Rb3Tl3HgF8 (space group R-3m) was studied in r2SCAN, where its enthalpy of formation equals -2.21 eV per atom.